Computed values

formula & case & theory & remark & core-level Si 2p binding-energy shift (relative to the mean line inside the 4H-SiC without the defect) [eV] \\
\hline
SiO₂/4H-SiC(112̄0) & Si atom (bonded to 1 O at 1.82 Å and 3 C at 1.85 to 1.86 Å; 1.9 Å from the defect's centre; 2.3 Å into the 4H-SiC from the interface) at a C vacancy (charge 0; 2.2 Å into the 4H-SiC from the interface) in a stack & HSE06 ΔSCF & atoms' shifts narrowly missed their lab check; one small model of the interface; atoms move off their sites; the frozen core made Si's shifts 12% too large in test molecules & 1.11 \\